Simulation summary

According to HISS + one-dimensional multiphonon theory with HSE06 coupling, Rh substituting for Hf (Rh_{Hf}) in hafnium zirconate in Pc (net magnetization 1 μB (q = 0), 0 μB (q = -1)) (remark: the host also self-traps holes; from an extrapolated curve; other routes probably dominate; depends on where the coupling is taken; such values missed their lab check badly, and real capture can be far faster) has a direct multiphonon hole capture cross-section at 300 K, charge state -1 of 5.8e-19 cm².

At the r²SCAN ΔSCF level, the Al-Zn pair (Al_{Ga}–Zn_{Ga}) in wurtzite gallium mononitride in P63mc (charge -1, atom: Al with 4 N at 1.85 to 1.91 Å, part of the defect) (remark: such values missed their lab check, which had only other elements) shows an Al 2p binding energy minus that of aluminum substituting for gallium in charge state 0 of -0.53 eV, an Al 2p initial-state CLS vs. Al_Ga (q = 0) of -0.52 eV and an Al 2p XPS shift due to final-state effects (referenced to aluminum substituting for gallium in the 0 charge state) of -0.01 eV.

According to DFT (r2SCAN), hydrogen interstitial (H_i) in amorphous In-Mg oxide with In:Mg = 5:1 (Fermi level at the conduction band edge, relative to ½H2) (remark: a learned potential made the glass; not checked against measurements; some of its traps are shallow in r2SCAN, and may ionise in a larger cell) has a σ of the defect formation energy E^f over all sampled sites for q = -1 of 0.35 eV.

At the hybrid DFT (HSE06) level, a near-interface V_O plus H for Al2O3 on In-terminated InP(001) (0.1 Å into the amorphous Al2O3 from interface 1, the upper cation-terminated (001) face of InP against Al2O3) (remark: one site in one model; this method missed its lab check) shows an isotropic 115In hyperfine parameter at the most spin-polarized atom in charge state 0 of 5922.8 MHz.

According to hybrid DFT (HSE06), the Ca-N pair (Ca_{Ga}–N_{O}) in β-gallium sesquioxide in C2/m (charge +3, spin 1/2, on the O site with 3 Ga at a mean 1.91 Å and the Ga site with 6 O at a mean 2.00 Å, about C1 symmetry, nucleus: Ga with 5 O at 1.84 to 2.15 Å, 2.72 Å from the atom with the most spin) (remark: the isotropic part lacks core polarization) has an isotropic hf interaction constant a of ⁶⁹Ga of 15.4 MHz and a ⁶⁹Ga anisotropic hyperfine parameter b (A∥ = a + 2b) of 1.91 MHz.

According to r²SCAN + transition-state theory with r²SCAN vibrations, a Si self-interstitial (Si_{i}) in dipalladium silicide in P-62m (remark: this method missed its lab check on diffusion in compounds; the vibrations may not be converged with the k-points; a lower path may exist; the crystal distorts easily, so it may depend on the cell; may be far off, as the crystal is nearly unstable) has a log10 of the defect diffusivity in the basal plane in cm²/s at 300 °C of -25.9.

At the ωB97X-D3(BJ) level, the gas-phase ligand exchange TiH3Br + AlH3 → TiH4 + AlH2Br shows a distance between the newly bonded Ti and H atoms in the first product of 1.69 Å, a Mayer bond index for the Ti-H bond formed in the first product of 0.97, a q_Ti (Hirshfeld, product 1) of 0.57 e, an Al-Br distance (new bond, second product) of 2.25 Å, a Mayer bond order of the new Al-Br bond in the second product of 1.18 and a Hirshfeld partial charge q(Al) in the second product of 0.49 e.

At the PBEsol (partly with r²SCAN force constants) + T-matrix and Boltzmann transport level, Au substituting for Al (Au_{Al}) in wurtzite aluminium nitride (charge state 0, 2 unpaired spins, defect concentration 1e20 cm⁻³) (remark: the same calculation in r2SCAN missed its lab check; leaves out scattering by the defect's spin or reorientation; rough, as its electronic state depends on the k-points; sensitive to a small gap between the defect's levels) shows an average inverse phonon lifetime due to defects at 2 THz of 61 ns⁻¹, an average inverse phonon lifetime due to defects at 3 THz of 110 ns⁻¹, an average inverse phonon lifetime due to defects at 4 THz of 90 ns⁻¹, an average inverse phonon lifetime due to defects at 6 THz of 120 ns⁻¹, an average inverse phonon lifetime due to defects at 8 THz of 120 ns⁻¹ and an average inverse phonon lifetime due to defects at 12 THz of 140 ns⁻¹.

According to ωB97X-D3(BJ), the reactant complex of the gas-phase ligand exchange Hf(N(CH3)2)4 + AlH(CH3)2 → HfH(N(CH3)2)3 + Al(N(CH3)2)(CH3)2 (singlet state) has an entropy change from the isolated reactants at 298 K and 1 bar of -225.3 J/(mol K), a r_Hf–C (extra reactant–reactant bond) of 2.73 Å, a Mayer bond order of the additional Hf–C bond between the two reactants of 0.26 and a Hirshfeld charge of the first reactant fragment of 0.16 e.

At the G0W0@ωB97X-D3(BJ)//ωB97X-D3(BJ) level, gaseous Ni(vtms)(CO)3 (name: tricarbonyl(vinyltrimethylsilane)nickel) (remark: not checked against measurements) shows a binding energy of occupied level 19 counted down from the HOMO, degenerate levels counted once of 19.1 eV, a binding energy of occupied level 20 counted down from the HOMO, degenerate levels counted once of 19.3 eV, a binding energy of occupied level 21 counted down from the HOMO, degenerate levels counted once of 22.1 eV, a binding energy of occupied level 22 counted down from the HOMO, degenerate levels counted once of 23.0 eV, a binding energy of occupied level 23 counted down from the HOMO, degenerate levels counted once of 24.3 eV and a binding energy of occupied level 24 counted down from the HOMO, degenerate levels counted once of 34.8 eV.

At the rev-vdW-DF2//r²SCAN+rVV10 level, the reaction Cl(g) → Cl(surface) on initially bare Si(111), with adatoms and rest atoms (2×2), after adsorbing 15.6 Cl per nm² (1.53 nm² cell) (remark: r2SCAN+rVV10 missed its lab check on metals; a rebuilt layer, which a real surface needn't reach) shows a mean energy change of the reaction on going from zero to this coverage of -3.30 eV.

According to r²SCAN+rVV10//rev-vdW-DF2, H(ads) on NiSi2(111) (Si termination, CH3 precoverage 5.2 nm⁻²) (in-plane cell area 1.15 nm²) (remark: the same calculation in rev-vdW-DF2 missed its lab check on clean surfaces) has a formation energy with H2(g) as the reference state of -0.39 eV and a coverage-induced change in adsorption energy from the clean surface (positive if weaker) of 0.03 eV.